With HSE06, we obtain for V_Ta^0 (site 1 of 3) in Al1 C4 Cr1 Ta6 (space group No. 187) (48-atom cell, from the pure elements) (remark: doubtful: it includes the strain energy of another functional's geometry) a formation energy of 3.62 eV.
Calculations on V_La^0 in Cu1 La1 Mg1 (space group No. 189) (27-atom cell, from the pure elements) with r²SCAN yield a formation energy of 2.46 eV.